DFT results

optB88-vdW//rev-vdW-DF2 gives Al(N(CH3)2)2F adsorbed on Al-terminated D0₂₃-ZrAl3(110) (remark: the same calculation in rev-vdW-DF2 missed its lab check on binding energies) an adsorption free energy in the harmonic approximation at 200 °C and 10 Pa of -1.54 eV, an adsorption free energy in the harmonic approximation at 300 °C and 10 Pa of -1.22 eV and an adsorption free energy in the harmonic approximation at 400 °C and 10 Pa of -0.90 eV. DFT (r2SCAN) predicts that an N dangling bond (backed by two Si) with added H near the interface of Si3N4 on the polar faces of GaN (5.3 Å into the amorphous Si3N4 from interface 1, the Ga face, (0001), of GaN against Si3N4) (remark: one site in one model; a lower structure may be missing; a form with H as a separate proton is probably lower; not checked against measurements) has an E_B for H relative to H_i 1.8 Å into a-Si3N4 (E_F at GaN VBM, E_B > 0 bound) of -1.80 eV. r2SCAN+rVV10 predicts that the reaction B-O-H* + ZnEt2 → B-O-ZnEt* + C2H6 (next cycle's ligand exchange; following O-H* + BCl3 → O-BCl2* + HCl and then O-BCl2* + H2O → O-BCl(OH)* + HCl and then O-BCl(OH)* + H2O → O-B(OH)2* + HCl; the grafted B is bonded to one O of the surface) on α-cristobalite SiO2(101) with 4.9 single silanols per nm² (1.63 nm² cell) has a TS bond length of the new H-C bond of 1.41 Å, a TS bond length of the new Zn-O bond of 2.58 Å, a TS bond length of the scissile O-H bond of 1.26 Å, a TS bond length of the scissile Zn-C bond of 2.09 Å and a lower bound on the imaginary barrier frequency ω‡ of 1109 cm^-1. DFT (r2SCAN) gives an In atom (with a share of the trapped electrons; neighbours O at 2.14, 2.15 and 2.17 Å; nearest metal Ga at 2.69 Å; 1.69 Å from the defect) at an O vacancy (charge 0; the missing O was bonded to 1 In and 2 Ga; nearest metals Ga at 1.6 Å, In at 1.7 Å, Ga at 2.8 Å, Ga at 3.2 Å and Ga at 3.6 Å) in amorphous In-Ga-Zn oxide (In:Ga:Zn = 2:3:1) (remark: not checked against measurements; a learned potential made the glass; includes a lasting rearrangement of the glass; with the core hole its sign may differ) an initial-state chemical shift of the In 1s binding energy from its mean in the defect-free film of 0.19 eV and an In 1s binding energy shift in the initial-state approximation, relative to the same atom without the defect of 0.27 eV. rev-vdW-DF2 gives an ordered monolayer of the amine C6H7N (R-NH2 → RNH2*, R = phenyl) on bare monoclinic ZrO2(001) (3.73 molecules per nm², 1 per cell) (remark: this kind of calculation missed its lab check) a film thickness from the topmost atom of the uncoated substrate to the topmost atom of the monolayer, ignoring hydrogen of 4.6 Å. DFT (r2SCAN) gives Si on N's site next to Ti on Si's site in β-Si3N4 (P63/m) (charge +1, on the N site with 3 Si at 1.73 Å) (remark: such values missed their lab check; the frozen core may make Si's shifts 10 to 20% too large) an initial-state Si 2p core-level shift ΔE_B with respect to the perfect crystal for the atom at 3.8 Å from the defect centre of 0.92 eV and an initial-state Si 2p core-level shift ΔE_B with respect to the perfect crystal for the atom at 3.9 Å from the defect centre of 0.90 eV. r2SCAN ΔSCF on HSE06 geometries predicts that an O atom (bonded to 2 Si at 1.64 to 1.67 Å with an angle of 141°; 3.4 Å from the defect's centre; 1.0 Å into the amorphous SiO2 from the Si/SiO2 interface at the channel's upper face) at a Si dangling bond (backed by three Si) (charge 0; spin moment 1 μB; 0.6 Å into the Si from the Si/SiO2 interface at the channel's upper face) in a stack of Hf0.5Zr0.5O2/SiO2 on Si(001) (remark: atoms' shifts narrowly missed their lab check; one small model of the interface; the mean of any spin-split line) has an O 1s core-level shift relative to the same atom in the defect-free structure of -0.02 eV. optB88-vdW//rev-vdW-DF2 predicts that bond cleavage in SiH2Cl2* giving SiH2Cl* + Cl* on Si-terminated C54-TiSi2(111) after preadsorption of 5.9 I atoms nm⁻² (periodic surface cell of 1.36 square nanometres) (remark: the same calculation in rev-vdW-DF2 missed its lab check on clean surfaces' barriers; the layer has a lower arrangement that the search missed; the surface itself rearranges; counts from the reactant's rearranged layer; the saddle is mainly another motion than the bond's breaking; it binds differently on the clean surface; the clean surface's value is doubtful) has a transition-state destabilisation relative to the clean surface, both energies referenced to the gas (positive = less stable) of 1.17 eV.